Computed values

| crystal | space group | method | result |
|---|---|---|---|
| strontium trisulfide (SrS3) | P-42_1m | r2SCAN | electronic part of the relative permittivity (ε_el) 5.69; ionic permittivity 7.51; refractive index (RI) 2.39; birefringence δ 0.146; reflectance in the transparent region below the gap 0.168; clamped-ion polarisability 13.1 Å³ per formula unit |
| FrCaBO3 | P213 | r2SCAN | c_v at 298 K 0.334 kJ/(kg K) |